First-principles data

We ran transition-state theory on rev-vdW-DF2//r2SCAN+rVV10 on HfCl4 adsorbed on a full inhibitor layer of (dimethylamino)trimethylsilane (bound by SiMe3(NMe2) + H* → SiC3H9* + C2H7N; 2.8 per nm²), less one molecule per cell, on amorphous SiO2 with 4.1 OH per nm² (1.45 nm² cell, gas at 10 Pa) (remark: not checked against measurements; one patch of a glass that a learned potential made; the slab has a lower form; with estimated vibrations) and found that its log10 θ$_{mol}$,eq (fractional, non-reactive) at 250 °C is -6.7.